Task: estimate the r²SCAN result for ordered Ba0.5Ca0.5Cd2 in P6/mmm.
Answer: compression modulus 34 GPa